Simulation summary

Task: estimate the DFT-HSE06 result for a lanthanum dopant on a hafnium site paired with a tantalum dopant on a hafnium site in monoclinic hafnium oxide (space group P2_1/c) (charge -1, spin 1/2, about C1 symmetry, nucleus: Ta with 7 O at 1.98 to 2.25 Å, part of the defect and with the most spin) (remark: transition-metal guests' couplings missed their lab check; the orbital term is left out, and may be large; the isotropic part lacks core polarization; in a test radical the isotropic part was over 25% off the all-electron value).
Answer: axial ¹⁸¹Ta hyperfine coupling b (A∥ = a + 2b) -70.7 MHz

Task: estimate the PBEsol on HSE06 geometries result for an aluminum dopant on a hafnium site paired with a tantalum dopant on a hafnium site in HZO (space group Pc) (polar orthorhombic phase, Hf and Zr in alternate (001) planes, charge +1, spin 1/2, about C1 symmetry, nucleus: Ta with 7 O at 1.92 to 2.28 Å, part of the defect, 4.18 Å from the atom with the most spin) (remark: transition-metal guests' couplings missed their lab check; the isotropic part lacks core polarization).
Answer: axial ¹⁸¹Ta hyperfine coupling b (A∥ = a + 2b) 0.49 MHz

Q: What does PBEsol on HSE06 geometries give for a scandium dopant on a zirconium site paired with a tantalum dopant on a zirconium site in monoclinic zirconia (space group P2_1/c) (charge +1, spin 1/2, about C1 symmetry, nucleus: Ta with 7 O at 1.94 to 2.22 Å, part of the defect, 4.83 Å from the atom with the most spin) (remark: transition-metal guests' couplings missed their lab check; the isotropic part lacks core polarization)?
A: The axial ¹⁸¹Ta hyperfine coupling b (A∥ = a + 2b) is 0.07 MHz.